| crystal | symmetry | theory | powder-averaged static SHG coefficient [pm/V] | largest static nonlinear optical coefficient d for parallel polarisations [pm/V] |
|---|---|---|---|---|
| H2 Na1 O4 V1 | Fdd2 | r2SCAN, static, by perturbation theory | 2.38 | 4.16 |